First-principles data

CH3CHCH* → CH2CHCH* + H* step on the Si-terminated IrSi(011) slab (axes b < a < c); optB88-vdW//rev-vdW-DF2 (remark: the same calculation in rev-vdW-DF2 missed its lab check); activation barrier relative to the adsorbed reactant: 0.95 eV
O atom transfer from adsorbed CO2 to the Al-terminated RuAl(100) surface, leaving CO*; RPBE//rev-vdW-DF2; activation barrier relative to the adsorbed reactant: 0.79 eV; transition-state energy relative to the gas-phase reactant: -0.11 eV
reaction Cu(hfac)2* → Cu(CF3C(O)CC(CF3)O)(hfac)* + H* on Al-terminated θ-CuAl2(001) precovered with 0.5 hfac per nm², 1.83 nm² cell, hfac: hexafluoroacetylacetonate; RPBE//rev-vdW-DF2 (remark: an adsorbed state may be short-lived; it may split as it lands; the surface itself rearranges); activation barrier relative to the adsorbed reactant: 2.47 eV
CHCOH* dissociation into COH* and CH* on Ni(111); rev-vdW-DF2 (remark: this method missed its lab check); activation barrier relative to the adsorbed reactant: 0.96 eV; transition-state energy relative to the gas-phase reactant: -2.33 eV